Formula & Space group & System & Theory & Remark & Result \\
\hline
decomposition of surface-bound CH3CH(CH3)OH to surface-bound CH3CH(CH3)O and H on Ru(0001) with 5.9 coadsorbed Cl atoms per nm² & - & slab cell with a surface area of 1.02 nm² & r2SCAN+rVV10//rev-vdW-DF2 & the same calculation in rev-vdW-DF2 missed its lab check on clean surfaces' barriers; any barrier to entering the layer is left out & transition-state energy relative to the gas-phase reactant -0.08 eV \\
Mg at the Ru(0001)/O-terminated α-quartz SiO2(0001) coincidence interface & - & most stable interstitial site, one solute atom per 0.82 nm², matched at 13:4 surface cells, rotated by 13.9°, SiO2 strained by -0.9% and -0.9% & r2SCAN & not checked against measurements; an idealized interface, with no sites tried inside the SiO2; an atom of the other material was displaced & ΔE_seg (bulk Ru substitutional reference, negative = exothermic segregation) -4.61 eV \\
reaction RuCp2* → Ru(Cp)* + (Cp)* on Al-terminated RuAl(100) precovered with 14.9 Al per nm² & - & slab cell with a surface area of 1.61 nm² & harmonic transition-state theory on rev-vdW-DF2 & this method missed its lab check on clean surfaces' barriers; the layer is metastable; DFT didn't follow the whole path; may be too fast, as any rise to the separated fragments isn't counted & log10(kf/s⁻¹) at 200 °C 11.8; log10(kf/s⁻¹) at 300 °C 12.0; log10(kf/s⁻¹) at 400 °C 12.1; reactive sticking coefficient at 300 °C (log10) 0.0 \\
(111)-oriented CoSi2 with a bare surface ending in the atomic planes Si, Co, Si & - & C atom (bonded to 3 H and C; one of 3 alike) of intact adsorbed tBuOH, 0.91 nm⁻² coverage & r2SCAN on r2SCAN+rVV10 geometries & the hole is probably overscreened in this small cell & QTAIM charge of C in the presence of the core hole, including the hole's charge -1.13 e; number of electrons gained by the adsorbate on core-hole formation from Bader analysis, which overestimates the charge transfer 0.29 \\
SiH3N(CH3)2(ads) → SiH2N(CH3)2(ads) + H(ads) on WSi2(112) (tetragonal, Si termination, F precoverage 14.5 nm⁻²) & - & slab cell with a surface area of 1.24 nm² & rev-vdW-DF2 & this method missed its lab check on clean surfaces' barriers; the layer has a lower arrangement that the search missed; the surface itself rearranges; the layer rearranges into a higher form than its reference, and a lower one may exist; may include a further rebuilding of the surface; it binds differently on the clean surface & change in transition-state energy from the clean surface, with both energies relative to the gas 1.06 eV \\
reaction (Cp)* → cyclo[CCHCHCHCH]* + H* on Si-terminated NiSi2(111) precovered with 5.2 CH3 per nm² & - & slab cell with a surface area of 1.15 nm² & RPBE//rev-vdW-DF2 & - & activation energy from the adsorbed reactant 1.49 eV; reverse Ea relative to isolated adsorbed products 1.22 eV; change in transition-state energy from the clean surface, with both energies relative to the gas 0.87 eV \\
c-BN & - & vacancy–Si complex (V_B–Si_B), q = -1, S = 1/2, approximate Cs symmetry & PBEsol on HSE06 geometries & - & spin population summed over all B atoms 0.02 electrons; spin population summed over all N atoms 0.98 electrons; spin population summed over all Si atoms 0.00 electrons \\
Si-I & - & N–Ge complex (N_i–Ge_Si), N↑ − N↓ equivalent to 1 μB at q = 0 and 0 μB at q = -1, higher-lying local minimum at q = -1 & HSE06 & such values missed their lab check & spectral width of the emission at T = 0 K (h⁺ capture, initial q = -1) 0.15 eV \\
Ni2Al3 & P-3m1, trigonal & substrate-free layer, 1.11 nm thick, parallel to the (10-10) plane, 10-layer slab, Al-terminated on both sides & PBEsol on rescaled r2SCAN geometries & not checked against measurements & energy per atom relative to the bulk crystal at 0 K (excess atoms referenced to Al metal) 0.246 eV/atom; 0 K surface excess energy per nominal area with a metallic Al reservoir for off-stoichiometric atoms 1.62 J/m2 \\
reduced-density amorphous InGaZnO4 (ρ = 5.24 g cm⁻³) & - & In atom (neighbours O at 2.03, 2.03, 2.13, 2.27 and 2.35 Å; nearest metal Zn at 3.08 Å; 3.29 Å from the defect) at an O vacancy holding one H (charge 0; as H on metal; the missing O was bonded to 2 In and 1 Ga; nearest metals Ga at 2.0 Å, In at 2.3 Å, In at 2.9 Å, Ga at 3.0 Å and In at 3.5 Å) & LAK on r2SCAN geometries & not checked against measurements; a learned potential made the glass; it may ionize in a larger cell; the isotropic part lacks core polarization; this form is never the stable one in HSE06 & isotropic ¹¹⁵In HFCC 307 MHz; smallest-magnitude principal value of the ¹¹⁵In hyperfine tensor 301 MHz; principal hyperfine parameter Aii of ¹¹⁵In (second largest in magnitude) 302 MHz; ¹¹⁵In A-tensor principal value (largest by absolute value) 317 MHz \\
aqueous cleavage of the Si-N bond of Si(OPO(OH)2)(OH)2-NHSiH3 (a cluster model of nitride in phosphoric acid) by two HF & - & with 3 extra waters treated explicitly, 1 mol L⁻¹ preassembled etchant, via an associative path other than the lowest path identified & r2SCAN-D4/SMD//B3LYP-D4 & this method missed its lab check; ωB97M-V's Si-N barriers are far below those from measured etch rates & activation free energy at 25 °C (largest rise from the reactants or any earlier minimum) 23.3 kJ/mol \\
the aqueous cleavage of the Ge-O bond of GeF3-OSiH3 (a cluster model of SiGe's oxide) by HF & - & 3 further explicit waters, etchant at 1 mol/L, associative path & ωB97M-V/SMD//B3LYP-D4 & this method missed its lab check & ΔG(INT1, adduct) at 25 °C relative to separated reactants -26.3 kJ/mol; free energy of the Ge–O bond-forming/H-transfer transition state TS2 at 25 °C relative to the reactants at infinite separation -17.1 kJ/mol \\